DFT results

- InAs:Zn (F-43m, N_Zn = 6.6×10²⁰ cm⁻³, 3.7% of In sites), periodic doping, neutral charge state, lattice vectors held at pristine r2SCAN+rVV10 values, SOC off: HSE06 on r2SCAN geometries (remark: not checked against measurements) M_rms·V_cell for dopant scattering of holes (q = 0.60 Å⁻¹, states 0.28 eV from E_v) 12 eV Å³
- 4H-silicon carbide, Zn replacing Si (ZnSi), 4H polytype, charge +1, spin 3/2, on the hexagonal site of Si, about C3v symmetry, nucleus: C with 4 Si at 1.88 to 1.89 Å, 2.95 Å from the atom with the most spin, mean of 6 alike: PBEsol on HSE06 geometries ¹³C Fermi contact term a 2.11 MHz, ¹³C anisotropic hyperfine parameter b (A∥ = a + 2b) 1.92 MHz, local spin population from Voronoi analysis 0.062 electrons
- interstitial H near the interface of amorphous HfO2 on amorphous SiO2, 3.8 Å into the amorphous HfO2 from interface 1, bonded to 1 O at charge +1, bonded to 3 Hf at charge -1: HISS (remark: one site in one model; the same calculation in HSE06 missed its lab check) +1/-1 trap level above the valence band edge of amorphous HfO2 4.58 eV
- oxygen vacancy near the a-HfO2/a-InGaZnO4 interface, 2.0 Å into the amorphous InGaZnO4 from interface 2, total charge +2, reaction: H in the O vacancy + H on a nearby anion → the vacancy + H2: HISS (remark: one path at one site in one model; an end point may not be fully relaxed; may include a change elsewhere in the stack; a higher saddle may be missing; not checked against measurements) reverse barrier 0.87 eV
- gas-phase ion-pair process e⁻ + SiCl3(NH2) → SiCl3⁺ + NH2⁻ + e⁻: r2SCAN-D4//ωB97X-D3(BJ) (remark: not checked against measurements) thermodynamic energy threshold E_thr at 0 K 11.81 eV
- TaN(10-11) surface reaction TaNCl3* → TaNCl2* + Cl* (ε phase, N-terminated slab): r2SCAN+rVV10//rev-vdW-DF2 (remark: the same calculation in rev-vdW-DF2 missed its lab check) barrier height from the adsorbed reactant to the transition state 0.02 eV
- amorphous InGaZnO4 of low density (5.24 g/cm³), O atom (bonded to 2 In, 1 Ga and 1 Zn; 3.07 Å from the defect) at an O vacancy holding two H (charge +2; as one H on metal and a hydroxyl; the missing O was bonded to 2 In and 2 Zn; nearest metals In at 2.0 Å, In at 2.2 Å, Zn at 2.2 Å, Zn at 2.3 Å and Ga at 3.4 Å): LAK on r2SCAN geometries (remark: such values missed their lab check; a learned potential made the glass; the sign means little, as η is near 1) C_Q (e²qQ/h) of ¹⁷O -2.23 MHz
- near-interfacial nitrogen vacancy in the Al2O3/GaN(0001) system, 4.1 Å into GaN from interface 1, Ga-polarity (0001) face of GaN touching Al2O3, 4 bonds to Ga: HSE06 (remark: one site in one model; this method missed its lab check) vertical CTL from q = 0 to q = -1 with respect to the GaN VBM 3.79 eV, reorganization energy in the final charge state, q = 0 → -1 0.77 eV, vertical CTL from q = -1 to q = 0 with respect to the GaN VBM 2.22 eV, reorganization energy in the final charge state, q = -1 → 0 0.80 eV, mass-weighted displacement ΔQ between charge states 0 and -1 3.6 amu^½ Å
- Ru(0001)-(2×2) with 0.25 ML of O in hcp sites, surface Ru atom (bonded to H and 9 Ru, and to P of the adsorbate; 1.1 Å below the adsorbate-free surface's top heavy atom) beside reacted PH3 (split into PH2 (on Ru) and H (on Ru)), at a coverage of 0.99/nm²: RPBE ΔSCF on r2SCAN+rVV10 geometries (remark: its lab check passed, but had no case like this; other products may be lower) Ru 3d5/2 binding energy (referenced to the Fermi level, calibrated to one measured line) 279.69 eV, E_B(Ru 3d5/2) − E_B(substrate Ru 3d5/2) -0.30 eV
- SF4 adsorbed on α-cristobalite SiO2(101) with 2.4 × 10¹⁴ OSiMe3 and 2.4 × 10¹⁴ OH per cm², 0.61 intact molecules per nm²: r2SCAN+rVV10 (remark: distant slab atoms move, so it may depend on the cell's size; one of several forms of this termination; at best metastable, as a reacted form is lower in r2SCAN+rVV10) Bader net charge on the adsorbed molecule or its fragments -0.04 e, vacuum-level change caused by the adsorbate 0.07 eV
- gaseous BH3(AsH3), name: (arsine)trihydridoboron: PBE0-D3(BJ)//ωB97X-D3(BJ) (remark: not checked against measurements) vertical ionization potential 11.02 eV, adiabatic IE 9.37 eV, adiabatic electron affinity (AEA) with the anion as a loose complex of fragments 0.45 eV, vertical electron detachment energy of the weakly bound anionic fragment complex 2.66 eV
- cobalt monosilicide (P213, No. 198), isolated 0.88 nm thick (100) slab, 16 atomic planes, top and bottom Co/Si-terminated and truncated 0.87 Å above the next Co/Si plane: RPBE on rescaled r2SCAN geometries (remark: not checked against measurements) excess energy with respect to bulk at 0 K 0.275 eV per atom, effective surface energy γ_eff at 0 K (excess energy per nominal area) 1.77 J m-2
- gaseous FeCpH(CO)⁻, anion of: carbonyl(cyclopentadienyl)hydridoiron: ωB97M-V//ωB97X-D3(BJ) multiplicity of the electronic ground state 2
- rearranged model of F-containing a-HfO2 with O replaced at an areal density of 0.8 nm⁻² by 2 F per O, reaction O(surface) + F2(g) → 2 F(surface) + 1/2 O2(g), simulation cell with a 1.20 nm² cross-section parallel to the surface: RPBE//r2SCAN+rVV10 (remark: not checked against measurements; one patch of a glass that a learned potential made) average reaction energy from zero to this coverage -3.71 eV
- amorphous In-Ga-Zn oxide (In:Ga:Zn = 4:2:3), 16 Ga atoms, defect-free, quenched sample 6: r2SCAN with semicore states (remark: such values missed their lab check; a learned potential made the glass) mean absolute ⁷¹Ga quadrupolar coupling constant C_Q over all sites 17.3 MHz, mean abs(C_Q) of ⁷¹Ga (10 sites, Ga–O CN = 4) 18.8 MHz, mean abs(C_Q) of ⁷¹Ga (6 sites, Ga–O CN = 5) 14.6 MHz
- gaseous ZrCl2I, name: dichloroiodozirconium: B2GP-PLYP-D3(BJ)//ωB97X-D3(BJ) (remark: not checked against measurements) adiabatic IE 7.61 eV
- rhodium metal (Fm-3m, No. 225), substitutional Ni (Rh site) at the 1/2⟨110⟩ dislocation of 60° character, slip vector 1/2⟨110⟩ on (111), line sense along ⟨110⟩, one defect per 8.0 Å of dislocation length: RPBE on PBEsol geometries (remark: the same calculation in r2SCAN missed its lab check in other metals) segregation energy to the dislocation, sign chosen so that positive means attraction 0.34 eV
- OH- and NH-terminated β-Si3N4(0001) (6.0 OH/nm², 6.0 NH/nm²), bis(ethylcyclopentadienyl)ruthenium adsorbed, lateral cell area 1.50 nm², under 10 Pa of gas: transition-state theory on HSE06-D3(BJ)//r2SCAN+rVV10 (remark: not checked against measurements; the slab has a lower form) log₁₀ of the equilibrium fractional surface coverage of the undissociated molecule at 250 °C, reactions excluded -5.7
- gas-phase reaction CoCl2(NMe3) → CoCl2 + NMe3: ωB97M(2)//PBE0-D3(BJ) (remark: this method missed its lab check) bond dissociation enthalpy at 298 K 126.5 kJ mol⁻¹
- dual cation-doped m-HfO2 (P21/c) with Y on 3.12% and Gd on 3.12% of cation sites and charge-compensating vacancies on 1.56% of O sites, 0 GPa, Hf30YGdO63 quasirandom supercell, single configuration: LDA (remark: not checked against measurements) shortest axis of the pseudocubic unit cell 5.073 Å, intermediate axis length of the pseudocubic unit cell 5.157 Å, maximum pseudocubic lattice parameter 5.235 Å
- wet-etch step in which aqueous HF cleaves the Si-H bond of SiGe (modeled as the cluster SiH2(GeH3)-H), explicit solvation by 3 further H2O, 1 mol dm⁻³ etchant, by an associative mechanism: ωB97M-V/SMD//B3LYP-D4 (remark: this method missed its lab check) ΔG(separated reactants → reactant complex) at 25 °C 27.1 kJ mol⁻¹, Gibbs energy of the addition intermediate at 25 °C measured from the isolated reactants 76.4 kJ mol⁻¹, ΔG(TS2, Si–H cleavage + H transfer) vs. separated reactants at 25 °C 83.3 kJ mol⁻¹, Gibbs energy ΔG of the post-reactive complex relative to the reactants at infinite separation (25 °C) -38.0 kJ mol⁻¹
- amorphous In-Ga-Zn oxide (In:Ga:Zn = 1:4:1), Zn atom (neighbours O at 1.89, 1.92 and 2.11 Å; nearest metal Ga at 3.00 Å; 2.21 Å from the defect) at an O vacancy holding one H (charge 0; as H on metal; the missing O was bonded to 2 Ga and 1 Zn; nearest metals Ga at 1.7 Å, Ga at 2.0 Å, Zn at 2.2 Å, Ga at 3.3 Å and Ga at 3.3 Å): r²SCAN (remark: not checked against measurements; a learned potential made the glass; it may ionize in a larger cell; the isotropic part lacks core polarization; this form is never the stable one in HSE06) isotropic value of the ⁶⁷Zn hyperfine A tensor 77.2 MHz, smallest-magnitude ⁶⁷Zn A-tensor principal component 71.6 MHz, intermediate-magnitude ⁶⁷Zn A-tensor principal component 76.3 MHz, largest-magnitude ⁶⁷Zn A-tensor principal component 83.8 MHz
- the gas-phase reaction SiH3(NEt2) → SiH4 + EtN=CHMe: CCSD(T)//PBE0-D3(BJ) (remark: not checked against measurements) ΔH‡ (298 K), one step 303.1 kJ mol⁻¹
- Cu2O(100) slab with 5.6 bridge-bonded OH per nm² (native Cu oxide model), bis(ethylcyclopentadienyl)ruthenium adsorbed on a full inhibitor layer of ethanol (bound by EtOH + OH* → C2H5O* + H2O; 5.6 per nm²), less one molecule per cell,, lateral cell area 1.43 nm², under 10 Pa of gas: transition-state theory on optB88-vdW//r2SCAN+rVV10 (remark: not checked against measurements; with estimated vibrations) log₁₀ of the equilibrium fractional surface coverage of the undissociated molecule at 250 °C, reactions excluded -6.6